Calculated properties

formula, space group, case, theory, remark, formation energy from the elements [eV/atom]
orthorhombic HfTiGe2Si2, F222, -, PET-MAD-S 1.6 (machine-learned potential), -, -0.4
monoclinic Ga2TeSe, Cm, "freestanding sheet, number of layers: 1", PBE+D3(BJ), -, -0.3
triclinic Ge2HfSiN4O2, P1, -, DFT (PBEsol), doubtful: it includes the strain energy of another functional's geometry, -1.2
BaSrTa2N2O4, I-42m, -, WC, doubtful: it includes the strain energy of another functional's geometry, -2.4
hexagonal TiNiGa, P-62m, -, PET-OMat-S (machine-learned potential), -, -0.6
monoclinic In2PAs, Cm, -, r2SCAN meta-GGA, -, -0.4
tetragonal AuTl2, I4/mcm, -, r2SCAN meta-GGA, doubtful: it includes the strain energy of another functional's geometry, 0.0
Pd2SiGe, Pmc21, -, DFT-LDA, doubtful: it includes the strain energy of another functional's geometry, -0.5
trigonal B4N2PAs, P3m1, -, DFT-LDA, doubtful: it includes the strain energy of another functional's geometry, -0.2
TlPbI3, Cmcm, -, DFT (PBE), doubtful: it includes the strain energy of another functional's geometry, -0.8
orthorhombic In2PBr, Pmn21, -, PBE+D3(BJ), -, -0.3
monoclinic Fe2TeSe3, Pm, -, rSCAN, doubtful: it includes the strain energy of another functional's geometry, -0.2